Compound  Space group  Case  Functional  Result
Ca5ZnO6  C2/m  Na substituting for Ca (site 3 of 3), 1 in 20  hybrid DFT (HSE06)  calculated widest gap near the Fermi level 4.955 eV; calculated gap between filled and empty levels 0.000 eV; net spin moment of the cell 1 μB; largest spin moment on one atom 0.134 μB
In₂Al₄P₅Sb  P3m1  -  DFT (r2SCAN)  calculated widest gap near the Fermi level 0.674 eV; calculated gap between filled and empty levels 0.674 eV